Computed values

Compound	Space group	Functional	Result
RhGaGe	No. 46	r2SCAN	V/N 15.7 Å³/atom
ZrPtGa2	Cmcm	r2SCAN	ρλ along the worst axis 25.2 ×10⁻¹⁶ Ω m²